{"formula": "the aqueous cleavage of the Si-N bond of Si(OH)2F-NHSiH3 (a cluster model of silicon nitride) by two HF", "case": "3 further explicit waters, etchant at 1 mol/L, its parts already together, associative path", "xc": "ωB97M-V/C-PCM//B3LYP-D4", "remark": "this method missed its lab check; ωB97M-V's Si-N barriers are far below those from measured etch rates", "largest free energy barrier at 25 °C measured from the reactants or any preceding minimum [kJ/mol]": 45.6, "log10 of the Eyring rate constant per bond (s⁻¹) at 25 °C and 1 M preassociated etchant": 4.8}
{"formula": "hydrolysis of Si(GeH3)3–GeH3 (a cluster mimicking SiGe) at the Si–Ge bond promoted by H3PO4(aq)", "case": "3 further explicit waters, etchant at 1 mol/L, direct path with no adduct", "xc": "r2SCAN-D4/SMD//B3LYP-D4", "remark": "this method missed its lab check; rough, as its top isn't a saddle; ωB97M-V's barriers for Ge and SiGe are far above those from measured etch rates", "largest free energy barrier at 25 °C measured from the reactants or any preceding minimum [kJ/mol]": 144.2, "log10 of the Eyring rate constant per bond (s⁻¹) at 25 °C and 1 M etchant": -12.5}
{"formula": "the aqueous cleavage of the Si-H bond of Si(SiH3)3-H (a cluster model of silicon) by F⁻", "case": "1 further explicit water, etchant at 1 mol/L, associative path", "xc": "PBE0-D3(BJ)/SMD//B3LYP-D4", "remark": "this method missed its lab check; with so few waters the barrier may be far off", "largest free energy barrier at 25 °C measured from the reactants or any preceding minimum [kJ/mol]": 80.1, "log10 of the Eyring rate constant per bond (s⁻¹) at 25 °C and 1 M etchant": -1.2}
{"formula": "Si-Si bond cleavage in SiF3-SiH2SiH3 (a cluster model of silicon) by OH⁻ in aqueous solution", "case": "3 further explicit waters, etchant at 1 mol/L, associative path", "xc": "r2SCAN-D4/SMD//B3LYP-D4", "remark": "this method missed its lab check", "largest free energy barrier at 25 °C measured from the reactants or any preceding minimum [kJ/mol]": 59.4, "log10 of the Eyring rate constant per bond (s⁻¹) at 25 °C and 1 M etchant": 2.4}
{"formula": "aqueous oxidation of the Si-Si bond of SiF3-SiH2CH3 (a cluster model of carbon-doped silicon) by HO2⁻", "case": "3 further explicit waters, etchant at 1 mol/L, an alternative to the lowest path found, multistep oxidation", "xc": "ωB97M-V/C-PCM//B3LYP-D4", "remark": "this method missed its lab check; rough, as a constrained structure stands in for a saddle", "largest free energy barrier at 25 °C measured from the reactants or any preceding minimum [kJ/mol]": 71.7}
{"formula": "the aqueous cleavage of the Ge-O bond of GeF3-OSi(OH)3 (a cluster model of a silicate of Ge) by H2O2 (keeping its O-O bond)", "case": "3 further explicit waters, etchant at 1 mol/L, associative path", "xc": "PBE0-D3(BJ)/SMD//B3LYP-D4", "remark": "this method missed its lab check; counts from a minimum that may not be reached", "Δ‡G at 25 °C (greatest increase from the reactants or any preceding local minimum, counting those off the path) [kJ/mol]": 42.8, "log10 of the Eyring rate constant per bond (s⁻¹) at 25 °C and 1 M etchant": 5.3}
{"formula": "wet chemical oxidation of the Si-Si bond in silicon (cluster model Si(SiH3)2F-SiH3) by aqueous ClO⁻", "case": "3 further explicit waters, etchant at 1 mol/L, an alternative to the lowest path found, multistep oxidation", "xc": "DLPNO-CCSD(T)/CBS//B3LYP-D4 plus ωB97M-V/SMD solvation", "remark": "this method missed its lab check; rough, as a constrained structure stands in for a saddle; only the oxidant's O transfer was searched, and its Cl transfer may be much faster", "largest free energy barrier at 25 °C measured from the reactants or any preceding minimum [kJ/mol]": 48.5}
{"formula": "aqueous cleavage of the Hf-N bond of Hf(NH2)3-NHHf(NH2)3 (a cluster model of a nitrogen-rich nitride of Hf) by HF2⁻", "case": "3 further explicit waters, etchant at 1 mol/L, an alternative to the lowest path found, a path on which the metal first binds the new group", "xc": "PBE0-D3(BJ)/SMD//B3LYP-D4", "remark": "this method missed its lab check; the metal has fewer neighbors than in many solids, so may react far more easily than its film; the metal may hold too few waters; ωB97M-V's barriers on metals are below measured ones; forms with a further bridge, which can be much lower, were left out", "largest free energy barrier at 25 °C measured from the reactants or any preceding minimum [kJ/mol]": 43.3}
{"formula": "Sc–O bond cleavage in ScF2(H2O)-OSc(OH)2(H2O) (a cluster model of Sc2O3) by H2O2 in aqueous solution with the reagent's O–O bond left intact", "case": "3 further explicit waters, etchant at 1 mol/L, an alternative to the lowest path found, a path on which the metal first binds the new group", "xc": "r2SCAN-D4/SMD//B3LYP-D4", "remark": "this method missed its lab check; the metal has fewer neighbors than in many solids, so may react far more easily than its film; the metal may hold too few waters; ωB97M-V's barriers on metals are below measured ones; forms with a further bridge, which can be much lower, were left out", "largest free energy barrier at 25 °C measured from the reactants or any preceding minimum [kJ/mol]": 50.1}
{"formula": "the aqueous cleavage of the Si-N bond of Si(OH)3-NH2 (a cluster model of silicon nitride) by H3PO4", "case": "6 further explicit waters, etchant at 1 mol/L, associative path", "xc": "ωB97M-V/C-PCM//B3LYP-D4", "remark": "this method missed its lab check; ωB97M-V's Si-N barriers are far below those from measured etch rates", "largest free energy barrier at 25 °C measured from the reactants or any preceding minimum [kJ/mol]": 22.7, "log10 of the Eyring rate constant per bond (s⁻¹) at 25 °C and 1 M etchant": 8.8}
{"formula": "Si–Si bond of the Si cluster SiHF2–SiH3 oxidized by aqueous H2O2 in the presence of F⁻", "case": "3 further explicit waters, etchant at 1 mol/L, its parts already together, multistep oxidation", "xc": "PBE0-D3(BJ)/SMD//B3LYP-D4", "remark": "this method missed its lab check", "Δ‡G at 25 °C (greatest increase from the reactants or any preceding local minimum, counting those off the path) [kJ/mol]": 46.1, "log10 of the Eyring rate constant per bond (s⁻¹) at 25 °C and 1 M preassociated etchant": 4.7}
{"formula": "aqueous-phase scission of the tantalum–oxygen bond in TaO(OH)2-OTaO(OH)2 (a molecular model for Ta2O5) by the H2PO4⁻ ion", "case": "3 further explicit waters, etchant at 1 mol/L, a path on which the metal first binds the new group", "xc": "r2SCAN-D4/SMD//B3LYP-D4", "remark": "this method missed its lab check; the metal has fewer neighbors than in many solids, so may react far more easily than its film; the metal may hold too few waters; ωB97M-V's barriers on metals are below measured ones; forms with a further bridge, which can be much lower, were left out", "Δ‡G at 25 °C (greatest increase from the reactants or any preceding local minimum, counting those off the path) [kJ/mol]": 57.3, "log10 of the Eyring rate constant per bond (s⁻¹) at 25 °C and 1 M etchant": 2.8}
{"formula": "the aqueous oxidation of the Si-H bond of SiH3-H by ClO⁻", "case": "3 further explicit waters, etchant at 1 mol/L, multistep oxidation", "xc": "ωB97M-V/C-PCM//B3LYP-D4", "remark": "this method missed its lab check; only the oxidant's O transfer was searched, and its Cl transfer may be much faster", "largest free energy barrier at 25 °C measured from the reactants or any preceding minimum [kJ/mol]": 90.4, "log10 of the Eyring rate constant per bond (s⁻¹) at 25 °C and 1 M etchant": -3.1}
{"formula": "aqueous oxidation of the Si-Si bond of Si(AsH2)(SiH3)(OH)-SiH3 (a cluster model of silicon with arsenic) by H2O2", "case": "3 further explicit waters, etchant at 1 mol/L, multistep oxidation", "xc": "LC-ωPBE-D3(BJ)/SMD//B3LYP-D4", "remark": "this method missed its lab check", "largest free energy barrier at 25 °C measured from the reactants or any preceding minimum [kJ/mol]": 110.7, "log10 of the Eyring rate constant per bond (s⁻¹) at 25 °C and 1 M etchant": -6.6}
{"formula": "the aqueous cleavage of the Si-C bond of Si(CH3)(OH)2-CH3 (a cluster model of a low-k organosilicate) by F⁻", "case": "3 further explicit waters, etchant at 1 mol/L, an alternative to the lowest path found, dissociative path", "xc": "LC-ωPBE-D3(BJ)/SMD//B3LYP-D4", "remark": "this method missed its lab check; rough, as a constrained structure stands in for a saddle", "largest free energy barrier at 25 °C measured from the reactants or any preceding minimum [kJ/mol]": 209.1}
{"formula": "H3PO4-mediated In–N bond scission in the InN model cluster In(OH)F(H2O)-NHIn(OH)2(H2O) in water", "case": "3 further explicit waters, etchant at 1 mol/L, a path on which the metal first binds the new group", "xc": "PBE0-D3(BJ)/SMD//B3LYP-D4", "remark": "this method missed its lab check; the metal has fewer neighbors than in many solids, so may react far more easily than its film; the metal may hold too few waters; ωB97M-V's barriers on metals are below measured ones; forms with a further bridge, which can be much lower, were left out", "Δ‡G at 25 °C (greatest increase from the reactants or any preceding local minimum, counting those off the path) [kJ/mol]": 74.5, "log10 of the Eyring rate constant per bond (s⁻¹) at 25 °C and 1 M etchant": -0.3}
{"formula": "H3PO4-mediated Zr–O bond scission in the ZrO2 model cluster ZrF3-OZr(OH)3 in water", "case": "3 further explicit waters, etchant at 1 mol/L, a second alternative to the lowest path found, a path on which the metal first binds the new group", "xc": "PBE0-D3(BJ)/SMD//B3LYP-D4", "remark": "this method missed its lab check; the metal has fewer neighbors than in many solids, so may react far more easily than its film; the metal may hold too few waters; ωB97M-V's barriers on metals are below measured ones; forms with a further bridge, which can be much lower, were left out", "largest free energy barrier at 25 °C measured from the reactants or any preceding minimum [kJ/mol]": 38.6}
{"formula": "the aqueous cleavage of the Zr-O bond of Zr(OSiH3)2(OH)-OSiH3 (a cluster model of a silicate of Zr) by HF2⁻", "case": "3 further explicit waters, etchant at 1 mol/L, an alternative to the lowest path found, a path on which the metal first binds the new group", "xc": "ωB97M-V/C-PCM//B3LYP-D4", "remark": "this method missed its lab check; the metal has fewer neighbors than in many solids, so may react far more easily than its film; the metal may hold too few waters; ωB97M-V's barriers on metals are below measured ones; forms with a further bridge, which can be much lower, were left out", "largest free energy barrier at 25 °C measured from the reactants or any preceding minimum [kJ/mol]": 78.2}
{"formula": "Si–O bond cleavage in water of the SiON model cluster Si(NH2)3–OSiH3 by OH⁻ accompanied by N(CH3)4⁺", "case": "3 further explicit waters, etchant at 1 mol/L, its parts already together, associative path", "xc": "PBE0-D3(BJ)/SMD//B3LYP-D4", "remark": "this method missed its lab check", "largest free energy barrier at 25 °C measured from the reactants or any preceding minimum [kJ/mol]": 58.7, "log10 of the Eyring rate constant per bond (s⁻¹) at 25 °C and 1 M preassociated etchant": 2.5}
{"formula": "Si–C bond cleavage by aqueous HF2⁻ in the low-k organosilicate cluster model Si(CH3)(OH)2-CH3", "case": "3 further explicit waters, etchant at 1 mol/L, an alternative to the lowest path found, dissociative path", "xc": "DLPNO-CCSD(T)/CBS//B3LYP-D4 plus ωB97M-V/SMD solvation", "remark": "this method missed its lab check; rough, as a constrained structure stands in for a saddle", "largest free energy barrier at 25 °C measured from the reactants or any preceding minimum [kJ/mol]": 189.3}
{"formula": "HF-mediated Ga–As bond scission in the GaAs model cluster Ga(OH)2(H2O)-AsH2 in water", "case": "2 further explicit waters, etchant at 1 mol/L, a path on which the metal first binds the new group", "xc": "LC-ωPBE-D3(BJ)/SMD//B3LYP-D4", "remark": "this method missed its lab check; the metal has fewer neighbors than in many solids, so may react far more easily than its film; the metal may hold too few waters; ωB97M-V's barriers on metals are below measured ones", "largest free energy barrier at 25 °C measured from the reactants or any preceding minimum [kJ/mol]": 61.8, "log10 of the Eyring rate constant per bond (s⁻¹) at 25 °C and 1 M etchant": 2.0}
{"formula": "the aqueous cleavage of the Si-O bond of Si(OSiH3)(OH)2-OH (a cluster model of SiO2) by F⁻ with NH4⁺", "case": "3 further explicit waters, etchant at 1 mol/L, its parts already together, associative path", "xc": "PBE0-D3(BJ)/SMD//B3LYP-D4", "remark": "this method missed its lab check", "largest free energy barrier at 25 °C measured from the reactants or any preceding minimum [kJ/mol]": 56.8, "log10 of the Eyring rate constant per bond (s⁻¹) at 25 °C and 1 M preassociated etchant": 2.9}
{"formula": "the aqueous cleavage of the Ti-O bond of Ti(OH)3-OSi(OH)3 (a cluster model of a silicate of Ti) by HF with H3O⁺", "case": "3 further explicit waters, etchant at 1 mol/L, its parts already together, a path on which the metal first binds the new group", "xc": "LC-ωPBE-D3(BJ)/SMD//B3LYP-D4", "remark": "this method missed its lab check; the metal has fewer neighbors than in many solids, so may react far more easily than its film; the metal may hold too few waters; ωB97M-V's barriers on metals are below measured ones; forms with a further bridge, which can be much lower, were left out", "largest free energy barrier at 25 °C measured from the reactants or any preceding minimum [kJ/mol]": 30.5, "log10 of the Eyring rate constant per bond (s⁻¹) at 25 °C and 1 M preassociated etchant": 7.4}
{"formula": "the aqueous cleavage of the Si-O bond of Si(OSiH3)(OH)2-OH (a cluster model of SiO2) by HF with HCl", "case": "3 further explicit waters, etchant at 1 mol/L, its parts already together, associative path", "xc": "ωB97M-V/C-PCM//B3LYP-D4", "remark": "this method missed its lab check", "largest free energy barrier at 25 °C measured from the reactants or any preceding minimum [kJ/mol]": 63.2, "log10 of the Eyring rate constant per bond (s⁻¹) at 25 °C and 1 M preassociated etchant": 1.7}
{"formula": "the aqueous cleavage of the Si-O bond of Si(CH2CH2CF3)(OH)2-OSiH3 (a cluster model of a low-k film or a silane's monolayer) by H3PO4", "case": "3 further explicit waters, etchant at 1 mol/L, a second alternative to the lowest path found, associative path", "xc": "ωB97M-V/C-PCM//B3LYP-D4", "remark": "this method missed its lab check", "largest free energy barrier at 25 °C measured from the reactants or any preceding minimum [kJ/mol]": 92.6}
{"formula": "aqueous cleavage of the Si-O bond of Si(OH)2-O in the ring Si(OH)2O(SiH2O)3 (a cluster model of SiO2) by H3PO4 with H3O⁺", "case": "3 further explicit waters, etchant at 1 mol/L, its parts already together, associative path", "xc": "ωB97M-V/C-PCM//B3LYP-D4", "remark": "this method missed its lab check", "largest free energy barrier at 25 °C measured from the reactants or any preceding minimum [kJ/mol]": 75.7, "log10 of the Eyring rate constant per bond (s⁻¹) at 25 °C and 1 M preassociated etchant": -0.5}
{"formula": "aqueous Si–Si hydrolysis of the silicon model cluster SiF3–SiH2SiH3", "case": "3 further explicit waters, in pure water, associative path", "xc": "DLPNO-CCSD(T)/CBS//B3LYP-D4 plus ωB97M-V/SMD solvation", "remark": "this method missed its lab check", "largest free energy barrier at 25 °C measured from the reactants or any preceding minimum [kJ/mol]": 101.1, "log10 of the per-bond transition state theory rate in s⁻¹ at 25 °C in pure H2O": -4.9}
{"formula": "oxidation of the silicon model compound SiH(SiH3)2–H at the Si–H bond with HO2⁻ in water", "case": "no further explicit waters, etchant at 1 mol/L, multistep oxidation", "xc": "PBE0-D3(BJ)/SMD//B3LYP-D4", "remark": "this method missed its lab check; with so few waters the barrier may be far off", "largest free energy barrier at 25 °C measured from the reactants or any preceding minimum [kJ/mol]": 41.9, "log10 of the Eyring rate constant per bond (s⁻¹) at 25 °C and 1 M etchant": 5.4}
{"formula": "aqueous-phase oxidation of InCl2(H2O)-SbH2 (a model cluster for InSb) with Br2 at the In-Sb bond", "case": "3 further explicit waters, etchant at 1 mol/L, multistep oxidation", "xc": "ωB97M-V/SMD//B3LYP-D4", "remark": "this method missed its lab check; rough, as its top isn't a saddle; the metal has fewer neighbors than in many solids, so may react far more easily than its film; the metal may hold too few waters; ωB97M-V's barriers on metals are below measured ones", "largest free energy barrier at 25 °C measured from the reactants or any preceding minimum [kJ/mol]": 18.8, "log10 of the Eyring rate constant per bond (s⁻¹) at 25 °C and 1 M etchant": 9.5}
{"formula": "Si–H bond-breaking reaction in the aqueous acid hydrolysis of Si(OH)3-H by H3O⁺", "case": "3 further explicit waters, etchant at 1 mol/L, associative path", "xc": "LC-ωPBE-D3(BJ)/SMD//B3LYP-D4", "remark": "this method missed its lab check; probably too high, as the hydronium must stay beside the bond", "largest free energy barrier at 25 °C measured from the reactants or any preceding minimum [kJ/mol]": 122.7, "log10 of the Eyring rate constant per bond (s⁻¹) at 25 °C and 1 M etchant": -8.7}
{"formula": "the aqueous cleavage of the Zr-N bond of Zr(OH)3-NHZr(OH)3 (a cluster model of the oxidised surface of a nitride of Zr) by water", "case": "3 further explicit waters, in pure water, hydrolysis", "xc": "PBE0-D3(BJ)/SMD//B3LYP-D4", "remark": "this method missed its lab check; rough, as its top isn't a saddle; the metal has fewer neighbors than in many solids, so may react far more easily than its film; the metal may hold too few waters; ωB97M-V's barriers on metals are below measured ones; forms with a further bridge, which can be much lower, were left out", "largest free energy barrier at 25 °C measured from the reactants or any preceding minimum [kJ/mol]": 45.3, "log10 of the per-bond transition state theory rate in s⁻¹ at 25 °C in pure H2O": 4.9}
{"formula": "H3PO4-induced splitting of the Si–N bond in a water-solvated silicon nitride cluster (SiF3-NHSiH3)", "case": "no further explicit waters, etchant at 1 mol/L, associative path", "xc": "ωB97M-V/SMD//B3LYP-D4", "remark": "this method missed its lab check; ωB97M-V's Si-N barriers are far below those from measured etch rates", "largest free energy barrier at 25 °C measured from the reactants or any preceding minimum [kJ/mol]": 35.9, "log10 of the Eyring rate constant per bond (s⁻¹) at 25 °C and 1 M etchant": 6.5}